Computed values

DFT (LDA) gives ScTi$_{2}$Al$_{4}$ in I4/mmm, tetragonal a DOS near E$_{F}$ (about ±0.4 eV) of 0.936 states/eV per atom.
BLYP gives MgCu$_{2}$SiTe$_{4}$ in I$\bar{4}$2m, tetragonal a calculated largest gap near E$_{F}$ of 0.721 eV and a calculated HOMO-LUMO gap of 0.721 eV.
r²SCAN+D3(BJ) predicts that a neutral Al vacancy in AlBrI2 in Cm (36-atom cell) (remark: doubtful) has a total spin magnetic moment of the cell of 0.328 μB and a maximum local spin moment of 0.041 μB.
PBEsol+DMFT predicts that the (001) face of Ta$_{5}$Mo$_{2}$ in I4/mmm, tetragonal (film thickness 11.4 Å) has a largest long-lived d-shell local moment in the paramagnetic state of 0.023 μB, a max. instantaneous d moment of 1.722 μB and a quasiparticle mass renormalisation of 1.021.
hybrid DFT (HSE06) gives NiAgAl$_{3}$ in R3m, rhombohedral a DOS near E$_{F}$ (about ±0.4 eV) of 0.353 states/eV per atom.
HSEsol predicts that a neutral N vacancy (next to 2 Ru) in La2RuN3 in Immm (30-atom cell) has a DOS near E$_{F}$ (about ±0.4 eV) of 0.372 states/eV per atom.
r²SCAN+SOC predicts that the (111) face of Rh$_{6}$Al$_{2}$B in Fm$\bar{3}$m, cubic (film thickness 18.0 Å) has a DOS near E$_{F}$ (about ±0.2 eV) of 0.679 states/eV per atom.
DFT (r2SCAN) gives the (11$\bar{2}$0) face of CsNaPH in P3m1, trigonal (film thickness 20.3 Å) a calculated direct gap E$_{g}$,dir of 1.315 eV.
MACE-MPA-0 (machine-learned potential) gives the (010) face of Sr$_{2}$Bi$_{2}$O$_{2}$Te$_{3}$ in C2/m, monoclinic (film thickness 8.5 Å) a specific surface energy of 0.44 J m⁻².
HISS gives ordered GeS$_{0.25}$Se$_{0.25}$Te$_{0.5}$ in R3m, rhombohedral a calculated largest gap near E$_{F}$ of 0.662 eV and a calculated HOMO-LUMO gap of 0.662 eV.
hybrid DFT (HSE06) gives a Pt-on-Pd substitution in Ca$_{2}$PdCuP$_{2}$ in P$\bar{6}$m2, hexagonal (1 of 4 replaced) (remark: doubtful: it includes the strain energy of another functional's geometry) a ΔE$_{sub}$ of -0.28 eV.
DFT (LDA) gives a Zn-on-Ag substitution in AgCu$_{7}$ in Fmmm, orthorhombic (1 of 4 replaced) a DOS near E$_{F}$ (about ±0.4 eV) of 0.289 states/eV per atom.
DFT (LDA) predicts that TiFeCoGa in F-43m has a DOS near E$_{F}$ (about ±0.4 eV) of 0.416 states/eV per atom.
HSE12 gives Zn substituting for Cu in BaCu2Al3 in Cmcm (1 in 8) a DOS near E$_{F}$ (about ±0.4 eV) of 0.195 states/eV per atom.
DFT (r2SCAN) predicts that a Sn-on-Sb substitution in HfNb$_{2}$Sb in Cmcm, orthorhombic (12.5% Sn substitution) has a unit cell dimension a of 4.387 Å, a length of lattice vector b of 20.22 Å, a c lattice constant of 3.619 Å, a mean distance between the dopant and its 9 nearest neighbours of 2.928 Å and a lattice volume change on a per-atom basis of 0.062 %.
DFT (LDA) predicts that ScBiTe$_{3}$ in R3m, rhombohedral has a calculated direct gap E$_{g}$,dir of 1.008 eV.